Calculated properties

ZB GaAs, interstitial Co atom (Co$_{i}$), 300 K, defect conc. 1E20/cm3, q = +1, 2 unpaired e⁻, relaxation-time approx., excl. free-carrier scattering by PBEsol (partly with r2SCAN force constants) + T-matrix and Boltzmann transport (remark: the same calculation in r2SCAN missed its lab check on dopants that give free carriers; the defect's scattering is probably a little low; leaves out scattering by the defect's spin or reorientation) -> vibrational frequency below which modes carry 50% of the phonon heat flux 1.3 THz, phonon mean free path Λ corresponding to a normalized cumulative thermal conductivity of 50% 210 nm